{"compound": "V4Mo3O19", "space_group": "P21/m", "system": "(001) surface", "method": "r²SCAN+rVV10", "γ_surf [J/m²]": 0.19}
{"compound": "Sn2LiN3(1 1 0)", "space_group": "Cmc2_1", "method": "r²SCAN", "γ_surf [J/m²]": 1.33}
{"compound": "SrSi6(0 0 1)", "space_group": "Cmcm", "method": "r²SCAN", "γ_surf [J/m²]": 0.71}
{"compound": "Mo4CH2", "space_group": "Pbam", "system": "(111) surface", "method": "r²SCAN", "γ_surf [J/m²]": 2.47}
{"compound": "Cd4O3Te", "space_group": "P-43m", "system": "(110) surface", "method": "r²SCAN", "γ_surf [J/m²]": 0.30}
{"compound": "Th14Hf7TiO44", "space_group": "P1", "system": "(1-10) surface", "method": "r²SCAN", "γ_surf [J/m²]": 1.46}
{"compound": "CaBe(CO3)2", "space_group": "Pc", "system": "(010) surface", "method": "r²SCAN", "γ_surf [J/m²]": 0.53}
{"compound": "Pt35Pd4Mg(1 0 0)", "space_group": "I4/m", "method": "r²SCAN", "γ_surf [J/m²]": 2.06}
{"compound": "Nb2PbBa5S10(1 0 0)", "space_group": "Fmm2", "method": "r²SCAN", "γ_surf [J/m²]": 0.46}
{"compound": "MgAlH5", "space_group": "P21/c", "system": "(10-4) surface", "method": "r²SCAN", "γ_surf [J/m²]": 0.44}
{"compound": "AlNaO2(1 1 0)", "space_group": "I-42d", "method": "r²SCAN+rVV10", "γ_surf [J/m²]": 1.74}
{"compound": "MnIrGa", "space_group": "P63/mmc", "system": "(10-12) surface", "method": "r²SCAN", "γ_surf [J/m²]": 1.46}
{"compound": "CaBe5P4", "space_group": "P2/m", "system": "(201) surface", "method": "r²SCAN", "γ_surf [J/m²]": 0.49}
{"compound": "PbHgPd2(2 1 1)", "space_group": "Fm-3m", "method": "r²SCAN", "γ_surf [J/m²]": 0.73}
{"compound": "half-Heusler RuZrSb(1 1 0)", "method": "r²SCAN", "γ_surf [J/m²]": 1.45}
{"compound": "Ti3MoN4", "space_group": "Pm-3m", "system": "(310) surface", "method": "r²SCAN", "γ_surf [J/m²]": 1.70}
{"compound": "MoMn2F7(1 1 1)", "space_group": "C222_1", "method": "r²SCAN+U", "remark": "may be polar", "γ_surf [J/m²]": 0.65}
{"compound": "W4Si(2 3 1)", "space_group": "I4/m", "method": "r²SCAN", "γ_surf [J/m²]": 3.06}
{"compound": "CoRe2ScB3(0 2 1)", "space_group": "Cmcm", "method": "r²SCAN", "γ_surf [J/m²]": 2.69}
{"compound": "Li3BP2O8", "space_group": "C2/c", "system": "(021) surface", "method": "r²SCAN", "γ_surf [J/m²]": 0.62}
{"compound": "WC-type MoC(10-11)", "method": "r²SCAN", "γ_surf [J/m²]": 3.52}
{"compound": "RuMnBaNaO6(3 1 1)", "space_group": "F-43m", "method": "r²SCAN", "γ_surf [J/m²]": 0.63}
{"compound": "FePd6Pt", "space_group": "Fm-3m", "system": "(110) surface", "method": "r²SCAN", "γ_surf [J/m²]": 1.83}
{"compound": "Tc2CrO2F7(1 0 0)", "space_group": "C2", "method": "r²SCAN+U", "remark": "may be polar", "γ_surf [J/m²]": 1.10}
{"compound": "CaBaSi(10-11)", "space_group": "P-62m", "method": "r²SCAN", "γ_surf [J/m²]": 0.60}
{"compound": "InSn2Sb", "space_group": "Pmmn", "system": "(301) surface", "method": "r²SCAN+rVV10", "γ_surf [J/m²]": 0.70}
{"compound": "AlMg3Ca6(0 0 1)", "space_group": "P2_1/m", "method": "r²SCAN", "γ_surf [J/m²]": 0.61}
{"compound": "GaMn5N2(0 0 1)", "space_group": "Cmcm", "method": "r²SCAN", "γ_surf [J/m²]": 1.38}
{"compound": "Ga2PtPd3Sc2(0 0 1)", "space_group": "Pmc2_1", "method": "r²SCAN", "γ_surf [J/m²]": 1.39}
{"compound": "InHg2AgTe4(1 0 3)", "space_group": "I-4", "method": "r²SCAN+rVV10", "γ_surf [J/m²]": 0.38}
{"compound": "Ti4MnIn2Al", "space_group": "P4/mmm", "system": "(201) surface", "method": "r²SCAN", "γ_surf [J/m²]": 1.66}
{"compound": "HfScY2La3BaO12(-1 1 2)", "space_group": "P1", "method": "r²SCAN", "γ_surf [J/m²]": 1.21}